Compound, Symmetry, System, Method, Remark, Calculated E_gap [eV], measured
rhombohedral HLiNb2O6, #146, at p = 6 GPa, WC, -, 2.81, -
Tl2ClBr, Imma, -, HSE06@PBE, -, 2.48, -
rhombohedral CoO3Sn, #148, -, PBE, not the ground state, 0.00, -
orthorhombic Al2InN3, #36, -, RPBE, -, 2.26, -
orthorhombic CdS, #63, at the lattice parameters of MnS, HSE03, -, 1.74, "unstrained CdS (wurtzite, P63mc): band gap 2.5 eV"
Sc2ZnSnO6, P-6m2, -, PBEsol0, -, 2.34, -
tetragonal HfO8Sn3, #121, at p = 2.5 GPa, r2SCAN+rVV10, -, 2.55, -
cristobalite-type AsBO4, -, ε_biax = +3% in the (001) plane, TPSS, -, 4.46, -